{"compound": "cubic HfIrSn", "space_group": "F-43m, no. 216", "method": "DFT-r2SCAN", "density of states within about 0.2 eV of the Fermi level [states/eV per atom]": 1.210, "mean Fermi velocity [10⁵ m/s]": 2.835}
{"compound": "Zr2Ga", "space_group": "P63/mmc", "method": "DFT (LDA)", "density of states within about 0.2 eV of the Fermi level [states/eV per atom]": 0.951}
{"compound": "orthorhombic ordered Ge0.5Si0.5C", "space_group": "Ama2, no. 40", "method": "DFT-HSE06", "density of states within about 0.2 eV of the Fermi level [states/eV per atom]": 0.207}
{"compound": "tetragonal Ni5Ga2Si (1 0 0) surface", "space_group": "I4/mmm, no. 139", "system": "7.3 Å slab", "method": "DFT-HSE06", "density of states within about 0.2 eV of the Fermi level [states/eV per atom]": 0.350}
{"compound": "tetragonal Ti3MoCo2 (1 0 1) surface", "space_group": "P4/mmm, no. 123", "system": "5.7 Å slab", "method": "DFT-r2SCAN", "density of states within about 0.2 eV of the Fermi level [states/eV per atom]": 1.083}
{"compound": "trigonal V2CS2", "space_group": "P-3m1, no. 164", "system": "nanosheet, 2-layer stack", "method": "DFT (LDA)", "density of states within about 0.2 eV of the Fermi level [states/eV per atom]": 0.337}
{"compound": "Hf3Cu", "space_group": "P4/mmm", "method": "WC", "density of states within about 0.2 eV of the Fermi level [states/eV per atom]": 0.860, "mean Fermi velocity [10⁵ m/s]": 2.671}
{"compound": "Ru", "space_group": "R-3m", "method": "DFT-HSE06", "density of states within about 0.2 eV of the Fermi level [states/eV per atom]": 0.675, "mean Fermi velocity [10⁵ m/s]": 6.711}